Simulation summary

HSE06 run on interstitial O2 in a-InGaZnO4 (cooling rate 270 K/ps), at a site beside a void where it rests at charge 0 as a triplet O2 molecule, with O bonded to In at 2.60 Å, and O bonded to Zn at 2.37 Å, Fermi level at the conduction band minimum, against O2 gas (remark: a learned potential made the glass; not checked against measurements, and a related check on crystals missed; without dispersion; one site in one model) finished: charged-state formation energy (q = 0) = 1.43 eV, charged-state formation energy (q = -1) = 0.39 eV, charged-state formation energy (q = -2) = -0.19 eV
B2GP-PLYP-D3(BJ)//ωB97X-D3(BJ) run on gas-phase reaction (MgF2)2 → 2 MgF2 (remark: not checked against measurements) finished: bond cleavage energy at 0 K = 2.61 eV
r2SCAN-D4//ωB97X-D3(BJ) run on electron-induced dipolar dissociation of gaseous MoO2(NH2)2 into MoO2(NH2)⁺ and NH2⁻ (remark: not checked against measurements) finished: 0 K thermochemical limit for the reaction = 11.64 eV
CCSD(T)//ωB97X-D3(BJ) run on the gas-phase dissociative ionization e⁻ + SnCl(OH)3 → SnCl(OH)2 + OH⁺ + 2 e⁻ (remark: not checked against measurements) finished: 0 K thermochemical limit for the reaction = 16.75 eV
r2SCAN-D4//ωB97X-D3(BJ) run on the gas-phase dissociation ZnCl(NMe2) → Zn(NMe2) + Cl (remark: not checked against measurements) finished: bond cleavage energy at 0 K = 4.53 eV
ωB97M-V//r2SCAN+rVV10 with a CCSD(T) cluster correction run on α-cristobalite SiO2(101) at a surface fluorine density of 4.9 nm⁻², ligand transfer F* + SOCl2 → Cl* + SOFCl, which hands Cl to a top Si atom (originally bonded to 3 O and 1 F), in-plane supercell area: 1.63 nm2 (remark: r2SCAN+rVV10 missed its lab check on barriers) finished: E(TS) − E(adsorbed state) = 2.58 eV, TS energy relative to separated reactants = 2.24 eV, reverse activation barrier relative to the adsorbed products = 1.93 eV, effective activation energy Ea,eff (largest uphill climb from any state to a later one, desorption included) = 2.58 eV
RPBE on r2SCAN+rVV10 geometries run on one Cs atom on free-standing monolayer 1H-WS2 with two neighbouring empty S columns (remark: not checked against measurements) finished: barrier to cross the sheet from its landing position = 7.93 eV
r2SCAN+rVV10//rev-vdW-DF2 run on dissociation of adsorbed CH3N(CH)CH2 into adsorbed CH3N(CH)CH and H on Mo(110) (remark: the same calculation in rev-vdW-DF2 missed its lab check) finished: activation barrier relative to the adsorbed reactant = 0.50 eV